{"compound": "4H-silicon carbide", "system": "Mo-on-C substitution, 4H polytype, hexagonal (h) C site, neutral, Mo relaxed off the site, like an interstitial beside a vacancy, averaged over directions", "method": "PBEsol (partly with r²SCAN force constants) + T-matrix and Boltzmann transport", "remark": "the same calculation in r2SCAN missed its lab check; from a small supercell, whose images affect the defect strongly", "defect concentration at which κ_latt(300 K) is 10% below its defect-free value [cm^-3]": 1.2e+18, "defect concentration at which κ_latt(300 K) is 50% below its defect-free value [cm^-3]": 2.5e+19}